At the PBE0-D3(BJ) on r2SCAN+rVV10 geometries level, the reaction Si-N + NH3 → Si-NH2 + H-N of one molecule with one Si-N bond in hydrogenated amorphous silicon carbonitride (SiCN:H) with 21% H (modelled as Si46N32C26H28) (at one 1.73 Å bond picked as typical, with the attacked Si bonded to 1 H, 2 N and 1 C, and the leaving N to 3 Si at angles of 123° and 126° to the bond) (remark: not checked against measurements; the glass is a bond-switching model; other bonds change too; this glass's gap and easiest reactions may be those of defects) shows an encounter complex energy relative to the infinitely separated molecule and glass of 1.58 eV.
According to rev-vdW-DF2 on r2SCAN+rVV10 geometries, the reaction Si-O + H2 → Si-H + H-O of one molecule with one Si-O bond in methyl-terminated OSG (SiCOH) with Me/Si ≈ 0.67 (Si27C18O45H54 cell) (scissile bond of 1.63 Å chosen to give a low-energy transition structure, attacked Si center bearing 3 O and 1 C, departing O 2-fold coordinated by Si with a bond angle of 134°) (remark: not checked against measurements; the glass is a bond-switching model) has an encounter complex energy relative to the infinitely separated molecule and glass of 0.07 eV.
According to rev-vdW-DF2 on r2SCAN+rVV10 geometries, the reaction Al-N + H2 → Al-H + H-N of one molecule with one Al-N bond in AlN (amorphous) (for cleavage of one 1.79 Å bond chosen for its low final-state energy, with attack on Al bound to 4 N and the leaving N bridging 3 Al at 107° and 136° to the cleaved bond) (remark: not checked against measurements; a learned potential made the glass; the search is unsure in glasses with a metal) has an encounter complex energy relative to the infinitely separated molecule and glass of 1.23 eV.
According to r2SCAN+rVV10, the reaction P=O + HF → P(F)-OH of one molecule with one P=O bond in phosphosilicate glass with one P to eight Si (modelled as Si32P4O74) (at one 1.45 Å bond picked as typical, with the attacked P bonded to O at 1.45, O at 1.55, O at 1.55 and O at 1.59 Å, and the double bond's O to 1 P) (remark: not checked against measurements; the glass is a bond-switching model) has an encounter complex energy relative to the infinitely separated molecule and glass of -0.76 eV.
At the r2SCAN on r2SCAN+rVV10 geometries level, the reaction Si-H + CH3OH → Si-OCH3 + H2 of one molecule with one Si-H bond in hydrogenated amorphous silicon nitride (a-SiN:H, 20 at.% H, Si44N62H26 supercell) (for one representative 1.47 Å bond, attacked Si with Si–H 1.47 Å and Si–N 1.70, 1.73 and 1.78 Å, leaving H bonded to 1 Si) (remark: not checked against measurements; the glass is a bond-switching model) shows an encounter complex energy relative to the infinitely separated molecule and glass of 0.89 eV.
At the PBE0-D3(BJ) on r2SCAN+rVV10 geometries level, the reaction Si-CH3 + HCl → Si-Cl + CH4 of one molecule with one Si-CH3 bond in hydrogenated amorphous silicon-carbon alloy (a-SiC:H) with 42 at.% H (model composition Si40C44H60) (at one 1.87 Å bond picked for a low transition state, with the attacked Si bonded to 1 H and 3 C, and the leaving C to 3 H and 1 Si at angles of 107°, 112° and 114° to the bond) (remark: not checked against measurements; the glass is a bond-switching model) shows an encounter complex energy relative to the infinitely separated molecule and glass of -0.08 eV.
At the PBE0-D3(BJ) on r2SCAN+rVV10 geometries level, the reaction Si-N + HCl → Si-Cl + H-N of one molecule with one Si-N bond in hydrogenated amorphous silicon carbonitride (SiCN:H) with 39% H (modelled as Si36N22C28H54) (at one 1.77 Å bond picked for a low transition state, with the attacked Si bonded to 1 H, 1 N and 2 C, and the leaving N to 1 H and 2 Si at angles of 114° and 121° to the bond) (remark: not checked against measurements; the glass is a bond-switching model) shows an encounter complex energy relative to the infinitely separated molecule and glass of -0.39 eV.
According to PBE0-D3(BJ) on r2SCAN+rVV10 geometries, the reaction Si-OH + HF → Si-F + H2O of one molecule with one Si-OH bond in a-SiO2 (1 OH per 6 Si, Si36O75H6 supercell) (local geometry of one 1.62 Å bond selected for an energetically low transition state: target Si linked to 4 O, outgoing O to 1 H and 1 Si at 122° relative to the reacting bond) (remark: not checked against measurements; the glass is a bond-switching model; counted from a lower form of the glass) has an encounter complex energy relative to the infinitely separated molecule and glass of -0.43 eV.